Computed values

r2SCAN predicts that the (100) surface of CaRuB [P4/nmm] (9.9 Å film) has an average DOS within approximately ±0.2 eV of the Fermi level of 0.525 states/eV per atom. BEEF-vdW gives a (100) slab of HfCoSi [#129] (film 11.1 angstroms in thickness) a WF of 4.23 eV.